Simulation summary

Si-I, Te-F pair (Te_Si–F_i), charge 0, spin 1/2, about C3v symmetry, nucleus: Si with 4 Si at 2.35 to 2.36 Å, 5.79 Å from the atom with the most spin, mean of 6 alike
functional: DFT-HSE06
remark: the cell is far too small for this state; sensitive to the k-mesh; the isotropic part lacks core polarization
A_iso(²⁹Si): -18.5 MHz
²⁹Si anisotropic hyperfine parameter b (with A∥ = a + 2b): -0.33 MHz

4H-SiC, F-P pair (F_C–P_C), 4H polytype, charge +1, spin 1/2, on the quasi-cubic site of C and the quasi-cubic site of C, about C1 symmetry, nucleus: Si with 4 C at 1.87 to 1.90 Å, 2.98 Å from the atom with the most spin
functional: PBEsol on HSE06 geometries
remark: the isotropic part lacks core polarization
A_iso(²⁹Si): -22.3 MHz
²⁹Si anisotropic hyperfine parameter b (with A∥ = a + 2b): -0.88 MHz

zinc-blende GaP in F-43m, Si-H pair (Si_Ga–H_i), charge +1, spin 1/2, about C3v symmetry, nucleus: Si with 1 H at 1.63 Å and 3 P at 2.24 Å, part of the defect, 3.25 Å from the atom with the most spin
functional: DFT-HSE06
remark: this charge is never the stable one; the isotropic part lacks core polarization
A_iso(²⁹Si): -300 MHz
²⁹Si anisotropic hyperfine parameter b (with A∥ = a + 2b): -42.1 MHz

HfSiO4 in I4_1/amd, N-Y pair (N_O–Y_Hf), charge 0, spin 1, about Cs symmetry, nucleus: Si with 3 O at 1.58 to 1.60 Å and 1 N at 1.77 Å, 1.77 Å from the atom with the most spin
functional: r2SCAN on HSE06 geometries
remark: the isotropic part lacks core polarization
A_iso(²⁹Si): 27.6 MHz
²⁹Si anisotropic hyperfine parameter b (with A∥ = a + 2b): -0.12 MHz

beta-Si3N4 in P63/m, Mg on Si's site next to P on Si's site, charge +1, spin 1, about C1 symmetry, nucleus: Si with 4 N at 1.71 to 1.74 Å, 4.57 Å from the atom with the most spin
functional: DFT-HSE06
remark: the isotropic part lacks core polarization
A_iso(²⁹Si): 12.2 MHz
²⁹Si anisotropic hyperfine parameter b (with A∥ = a + 2b): 0.22 MHz

quartz-type GeO2, Al-Si pair (Al_Ge–Si_Ge), charge +1, spin 1, about C1 symmetry, nucleus: Si with 4 O at 1.60 to 1.70 Å, part of the defect, 4.53 Å from the atom with the most spin
functional: DD-PBE0 on HSE06 geometries
remark: the isotropic part lacks core polarization
A_iso(²⁹Si): 14.8 MHz
²⁹Si anisotropic hyperfine parameter b (with A∥ = a + 2b): -0.43 MHz

zinc-blende SiGe in F-43m, Ta on Si's site, an ordered alloy, charge -1, spin 1, about Td symmetry, nucleus: Si with 4 Ge at 2.39 to 2.40 Å, 3.96 Å from the atom with the most spin, mean of 12 alike
functional: r2SCAN on HSE06 geometries
remark: the isotropic part lacks core polarization
A_iso(²⁹Si): -29.1 MHz
²⁹Si anisotropic hyperfine parameter b (with A∥ = a + 2b): -0.85 MHz

alpha-quartz SiO2, C-Cu pair (C_O–Cu_i), charge +2, spin 1/2, about C1 symmetry, nucleus: Si with 3 O at 1.57 to 1.68 Å and 1 C at 1.84 Å, 1.84 Å from the atom with the most spin
functional: DD-PBE0 on HSE06 geometries
remark: may be spin-contaminated; the isotropic part lacks core polarization
A_iso(²⁹Si): 32.2 MHz
²⁹Si anisotropic hyperfine parameter b (with A∥ = a + 2b): -2.71 MHz